Simulation summary

Task: estimate the PET-OMat-S (machine-learned potential) result for Al2Pt3 (P6_3/mmc).
Answer: single-crystal elastic constant C44 40.42 GPa, ν_H 0.305, polycrystalline longitudinal elastic wave velocity v_l 4.406 km/s, polycrystalline shear wave velocity 2.332 km/s and Debye temperature from elastic constants 302.2 K

Q: What does GGA-PBEsol give for CoLa2Si (R3m)?
A: The single-crystal elastic constant C44 is 3.46 GPa.

Task: estimate the PET-OMat-S (machine-learned potential) result for Cu2Zr3Y (P4mm).
Answer: single-crystal elastic constant C44 46.51 GPa, ν_H 0.325, polycrystalline longitudinal elastic wave velocity v_l 4.474 km/s, polycrystalline shear wave velocity 2.278 km/s and Debye temperature from elastic constants 277.6 K

Task: estimate the PET-OMat-S (machine-learned potential) result for Mn4FeNi5 (P4/mmm).
Answer: single-crystal elastic constant C44 102.9 GPa, ν_H 0.355, polycrystalline longitudinal elastic wave velocity v_l 5.234 km/s, polycrystalline shear wave velocity 2.480 km/s and Debye temperature from elastic constants 362.0 K

Task: estimate the PET-MAD-S 1.6+D3(BJ) (machine-learned potential) result for Rb2SiH5F (I4mm).
Answer: single-crystal elastic constant C44 8.71 GPa, ν_H 0.281, polycrystalline longitudinal elastic wave velocity v_l 3.477 km/s, polycrystalline shear wave velocity 1.921 km/s and Debye temperature from elastic constants 258.9 K

Q: What does MACE-MPA-0 (machine-learned potential) give for CoCuLaP2 (I-4m2) (remark: doubtful: it relaxed to a cell whose proportions differ from the given one's by over 8%)?
A: The single-crystal elastic constant C44 is 45.10 GPa, the ν_H is 0.322, the polycrystalline longitudinal elastic wave velocity v_l is 4.890 km/s, the polycrystalline shear wave velocity is 2.508 km/s and the Debye temperature from elastic constants is 329.3 K.

Task: estimate the PET-OMat-S (machine-learned potential) result for TaNbN2 (P-62m).
Answer: single-crystal elastic constant C44 197.6 GPa, ν_H 0.229, polycrystalline longitudinal elastic wave velocity v_l 7.426 km/s, polycrystalline shear wave velocity 4.402 km/s and Debye temperature from elastic constants 651.9 K

Task: estimate the PET-OMat-S (machine-learned potential) result for CrPd2Au (P4/mmm).
Answer: single-crystal elastic constant C44 90.88 GPa, ν_H 0.272, polycrystalline longitudinal elastic wave velocity v_l 4.112 km/s, polycrystalline shear wave velocity 2.300 km/s and Debye temperature from elastic constants 305.2 K